Computed values

We ran DFT-PBE on BaCu2Se2 [I4/mmm] (-1.5% biaxial strain in the (001) plane) and found that its CBM effective mass is 0.19 mₑ.